Computed values

1. ScNaS2O8 in C2/m: MACE-MPA-0 (machine-learned potential) bulk modulus B<sub>0</sub> 33 GPa
2. ZnY2Pd3 in P4/mmm: PET-OMat-S (machine-learned potential) bulk modulus B<sub>0</sub> 94 GPa
3. Co-Ni-Li compound CoNi<sub>12</sub>Li<sub>3</sub> in P4/mmm: PET-OMat-S (machine-learned potential) bulk modulus B<sub>0</sub> 148 GPa
4. Hg<sub>2</sub>Zn<sub>4</sub>SSe<sub>5</sub> in Cm: PET-MAD-S 1.6 (machine-learned potential) bulk modulus B<sub>0</sub> 57 GPa
5. MgZn<sub>3</sub>S<sub>2</sub>Se<sub>2</sub> in Pmm2: r²SCAN bulk modulus B<sub>0</sub> 67 GPa
6. Ca-Al-Sn compound Ca<sub>5</sub>Al<sub>4</sub>Sn in P4/mmm: MACE-MPA-0 (machine-learned potential) bulk modulus B<sub>0</sub> 37 GPa
7. HfGeSi<sub>2</sub>O<sub>8</sub> in Pm: MACE-MPA-0 (machine-learned potential) bulk modulus B<sub>0</sub> 239 GPa
8. PbZn<sub>2</sub>SeTe<sub>2</sub> in P3m1: SevenNet-0 (machine-learned potential) bulk modulus B<sub>0</sub> 36 GPa
9. NaScBi<sub>2</sub>O<sub>6</sub> (sodium scandium bismuth oxide) in R3: SevenNet-0 (machine-learned potential) bulk modulus B<sub>0</sub> 85 GPa
10. Ru4PtGa5 in P4/mmm: PET-MAD-S 1.6 (machine-learned potential) bulk modulus B<sub>0</sub> 187 GPa
11. Pt-Ni-Mg compound Pt<sub>3</sub>Ni<sub>3</sub>Mg<sub>2</sub> in Pmmm: r²SCAN bulk modulus B<sub>0</sub> 173 GPa
12. Ge3Si6C in R3m: PET-OMAD-S (machine-learned potential) bulk modulus B<sub>0</sub> 90 GPa